Computed values

As2Ba2Mn2N (C2/m, monoclinic) was studied in PBEsol+DMFT, where its largest lasting moment of a d shell in the paramagnet equals 1.713 μB, its largest instantaneous moment of a d shell equals 2.582 μB and its mass enhancement of the quasiparticles equals 3.055.
Within r2SCAN meta-GGA, the (11-20) surface of Y3C2 (R-3m) (5.4 Å film) is found to have a mean distance to the nearest neighbour of 2.312 Å, a distance between the film's outermost nuclei of 3.469 Å and a shortest distance between two atoms of 2.241 Å.
Within HSE06 hybrid DFT, the (11-20) As4Ga4SZn surface (R3m, rhombohedral) (4.0 Å film) is found to have a calculated smallest direct gap of 2.591 eV.
Hf2Nb2SSe3Te4 (P1, triclinic) was studied in rVV10 (remark: doubtful: the average over energy may be far from the value at the Fermi level itself, and can even change the other way), where its density of states within about 0.4 eV of the Fermi level equals 0.533 states/eV per atom.